{"compound": "hydroxylated m-ZrO2(001) at a bridging OH coverage of 7.5 nm⁻²", "system": "Zr atom (in C9H17N2Zr; bonded to 2 N and 5 C, and to 3 O of the surface) of the adsorbed product of the step O-H* + ZrCp(NMe2)3 → O-Zr(C5H5)(NMe2)2* + HNMe2, coverage = 0.93/nm2", "method": "r2SCAN+rVV10", "remark": "the product may have lower forms", "length of the shortest zirconium–nitrogen bond [angstrom]": 2.12, "largest bond length d(Zr–N) [angstrom]": 2.26, "length of the shortest zirconium–carbon bond [angstrom]": 2.59, "largest bond length d(Zr–C) [angstrom]": 2.63, "shortest Zr(adsorbate)–O(surface) bond length [angstrom]": 2.17, "length of the longest bond from zirconium to surface oxygen [angstrom]": 2.36}